Calculated properties

We ran r2SCAN+rVV10 on a wurtzite-type Al0.75Sc0.25N(0001) capacitor with C-terminated TaC(111) electrodes at zero bias (rock-salt TaC strained to fit a film 8 cation layers thick, ordered alloy with the less common cation in zigzag chains, sharp interfaces, single domain, polarized toward the interface in question) (remark: not checked against measurements) and found that its areal density of Al(film)–C(electrode) contacts is 8.4 per nm², its shortest Al(film)–C(electrode) distance is 2.04 Å, its mean contact distance between the film's aluminum and the electrode's carbon atoms is 2.04 Å, its areal density of Sc(film)–C(electrode) contacts is 2.8 per nm², its shortest Sc(film)–C(electrode) distance is 2.19 Å and its mean contact distance between the film's scandium and the electrode's carbon atoms is 2.19 Å.